First-principles data

1. S-phase MgCuAl₂, (001) face, thickness t = 10.7 Å: DFT-LDA DOS within ~0.2 eV of E_F 0.422 states/eV per atom
2. Al1 Rh3 in P6₃/mmc, (0001) face, thickness t = 6.5 Å: r2SCAN meta-GGA DOS within ~0.2 eV of E_F 1.153 states/eV per atom
3. ordered W₀.₅Mo₁.₅N in Imm2, (100) face, thickness t = 4.2 Å: r2SCAN+rVV10 (remark: doubtful) DOS within ~0.2 eV of E_F 0.780 states/eV per atom
4. Nb2AsP in Imm2, (100) surface, 10.0 Å film: GGA-PBEsol DOS within ~0.2 eV of E_F 0.589 states/eV per atom
5. Hg1 Y1 in Pm3̄m, (110) face, thickness t = 7.8 Å: r2SCAN meta-GGA (remark: doubtful) DOS within ~0.2 eV of E_F 0.879 states/eV per atom
6. La1 Ni2 Si2, (100) surface slab, ~8 Å thick, indexed on the ordered crystal's axes, outermost La replaced by Y: r2SCAN+rVV10 DOS within ~0.2 eV of E_F 0.643 states/eV per atom
7. ScCuSi in P-62m, (10-10) surface, 5.5 Å film: r2SCAN meta-GGA DOS within ~0.2 eV of E_F 0.432 states/eV per atom
8. osbornite (titanium nitride): GGA-PBEsol DOS within ~0.2 eV of E_F 0.403 states/eV per atom, mean magnitude of the group velocity on the Fermi surface 7.316 10⁵ m/s
9. MnTe2, (001) film, about 8 Å thick: GGA-PBE DOS within ~0.2 eV of E_F 0.420 states/eV per atom, spin polarisation near the Fermi level 60.57 %, maximum spin magnetic moment on a single atom 3.297 μB
10. Co1 Mo2 in I4/mcm: GGA-PBE DOS within ~0.2 eV of E_F 1.046 states/eV per atom
11. iron monoboride in Cmcm, (001) face, thickness t = 4.4 Å: DFT-LDA DOS within ~0.2 eV of E_F 0.881 states/eV per atom, spin polarisation near the Fermi level -52.90 %, maximum spin magnetic moment on a single atom 1.526 μB
12. ScCd3 in P63/mmc, (0001) surface, 9.8 Å film: GGA-PBE (remark: doubtful) DOS within ~0.2 eV of E_F 0.691 states/eV per atom